Calculated properties

At the r²SCAN+U level, güggenite (Cu$_2$MgO$_3$) shows a bulk modulus B of 112 GPa. At the r²SCAN level, Ti$_3$N$_2$ (titanium nitride) [P$\bar{3}$m1] shows a cell volume per atom of 11.3 A^3/atom.